Formula	Space group	System	Method	Remark	Shortest Pt–O interatomic distance [angstrom]	Pt–O stretching force constant for the nearest O atom [eV/Å²]	Distance between Pt and its 2nd closest neighboring O atom [angstrom]	Radial Pt–O force constant k<sub>r</sub> (2nd closest neighbouring O atom) [eV/Å²]	Interatomic distance r(Pt–O) to the 3rd closest O atom [angstrom]	Spring constant for stretching between platinum and the 3rd closest oxygen atom [eV/Å²]
IGZO	R3m	Pt<sub>Ga</sub>, ordered model, neutral, 1 unpaired electron	PBEsol	its small supercell probably lowers the symmetry	2.00	12.7	2.01	9.7	2.02	12.1